DFT results

loss of one F atom from adsorbed SiH3F to the surface, forming SiH3* and F*, on Si-terminated TiSi2 (C54) (111) by rev-vdW-DF2 (remark: the saddle has no imaginary mode on a rigid slab) → F-Si bond length in the transition state (breaking bond) 2.38 Å, Bader charge on the adsorbate in the transition state (net) -0.92 e, zero-point energy correction to the forward activation energy -0.01 eV